Simulation summary

Within r²SCAN, the LiSrBi(100) surface (#62) (4.0 Å thin film) (remark: doubtful: the cells may differ in a second way, such as a distortion that only some of them made, so their differences needn't come from the stated change) is found to have a γ_surf of 0.55 J/m².
The (110) surface of TiNb2CN2 (I4/mmm) (4.3 Å film) was studied in HISS (remark: doubtful: it includes the strain energy of another functional's geometry), where its γ_surf equals 1.57 J/m².
the La₂Sb(101) surface (#129) (8.2 Å thin film) was studied in PET-OMat-S (machine-learned potential), where its γ_surf equals 0.75 J/m².
the Rh₃PtAl₄(110) surface (#123) (6.2 Å thin film) was studied in HSE06 (remark: doubtful: it includes the strain energy of another functional's geometry), where its γ_surf equals 1.91 J/m².
Within r²SCAN, the (10-10) surface of Zr6CuTe2 (P-62m) (6.6 Å film) is found to have a γ_surf of 1.34 J/m².
The (11-20) surface of BaMgCu2 (R-3m) (4.5 Å film) was studied in PBEsol, where its γ_surf equals 0.71 J/m².
the Zr₂FeSi₂(100) surface (#127) (6.1 Å thin film) was studied in optB88-vdW (remark: doubtful: it includes the strain energy of another functional's geometry), where its γ_surf equals 2.21 J/m².
Within r²SCAN, the BaIrSbO₆(112̄0) surface (#149) (8.0 Å thin film) is found to have a γ_surf of 0.97 J/m².
the Rh₃Ni₄(001) surface (#139) (12.2 Å thin film) was studied in LDA (remark: doubtful: it includes the strain energy of another functional's geometry), where its γ_surf equals 3.11 J/m².
the Ta₅Nb₂Ni₆(101̄1) surface (#166) (12.5 Å thin film) was studied in r²SCAN, where its γ_surf equals 2.91 J/m².
Within optB88-vdW, the IrPdSi₂(010) surface (#26) (6.1 Å thin film) (remark: doubtful: it includes the strain energy of another functional's geometry) is found to have a γ_surf of 2.03 J/m².
the HfTaAu(100) surface (#129) (10.3 Å thin film) was studied in optB86b-vdW (remark: doubtful: it includes the strain energy of another functional's geometry), where its γ_surf equals 2.40 J/m².
Within PBEsol, the Ca₂Au₃Zn₆(101̄0) surface (#189) (13.2 Å thin film) is found to have a γ_surf of 1.00 J/m².
the RhPd₅(110) surface (#123) (7.7 Å thin film) was studied in PBEsol, where its γ_surf equals 2.06 J/m².
the ordered In₀.₇₅Al₀.₂₅P(112̄0) surface (#166) (7.6 Å thin film) was studied in r²SCAN, where its γ_surf equals 0.60 J/m².
The (110) surface of NbRh4Al5 (P4/mmm) (6.3 Å film) was studied in r2SCAN+D3(BJ) (remark: doubtful: it includes the strain energy of another functional's geometry), where its γ_surf equals 2.47 J/m².
Within rev-vdW-DF2, the Ca₃Ag₂Zn(100) surface (#65) (5.1 Å thin film) (remark: doubtful: it includes the strain energy of another functional's geometry) is found to have a γ_surf of 0.71 J/m².
The (010) surface of Ti2PtAl3 (Cmmm) (12.0 Å film) was studied in EAM (force field), where its γ_surf equals 1.11 J/m².
The (100) surface of ZrTaC2 (P4/nmm) (9.6 Å film) was studied in MS1 (remark: doubtful: it includes the strain energy of another functional's geometry), where its γ_surf equals 3.14 J/m².
Within LDA, the (10-10) surface of Au3Ag3Al2 (P-62m) (18.8 Å film) (remark: doubtful: it includes the strain energy of another functional's geometry) is found to have a γ_surf of 1.57 J/m².
Within r2SCAN+D3(BJ), the (100) surface of ScCuSSe (C2/m) (12.4 Å film) is found to have a γ_surf of 0.60 J/m².
the La₄Zn₂O(001) surface (#139) (14.6 Å thin film) was studied in GAM (remark: doubtful: it includes the strain energy of another functional's geometry), where its γ_surf equals 0.41 J/m².
the In₄GaAs₄Sb(100) surface (#119) (6.5 Å thin film) was studied in PBEsol, where its γ_surf equals 0.55 J/m².
Within r²SCAN, the BaZnGe₃(100) surface (#107) (7.1 Å thin film) is found to have a γ_surf of 0.50 J/m².
Within r²SCAN, the AgBGeO₄(100) surface (#82) (9.7 Å thin film) is found to have a γ_surf of 1.31 J/m².
Within r2SCAN+rVV10+SOC, the MgZn₂Te₃(110) surface (#20) (17.7 Å thin film) (remark: doubtful: it includes the strain energy of another functional's geometry) is found to have a γ_surf of 0.56 J/m².
Within LDA, the HgZnSeTe(100) surface (#31) (6.4 Å thin film) is found to have a γ_surf of 0.33 J/m².
the NiAuSn₂(100) surface (#59) (3.8 Å thin film) was studied in r²SCAN, where its γ_surf equals 0.75 J/m².
The (100) surface of SnSi4C (Imm2) (7.1 Å film) was studied in PBEsol+D3 (remark: doubtful: it includes the strain energy of another functional's geometry), where its γ_surf equals 1.15 J/m².
Within BEEF-vdW, the ordered In₀.₅Al₀.₅Se(010) surface (#9) (13.0 Å thin film) (remark: doubtful: it includes the strain energy of another functional's geometry) is found to have a γ_surf of 0.29 J/m².
The (100) surface of CoPtNi2 (I-4m2) (3.6 Å film) was studied in MACE-MPA-0 (machine-learned potential), where its γ_surf equals 2.08 J/m².
the HfTaC₂(101) surface (#129) (9.0 Å thin film) was studied in r2SCAN+SOC (remark: doubtful: it includes the strain energy of another functional's geometry), where its γ_surf equals 3.86 J/m².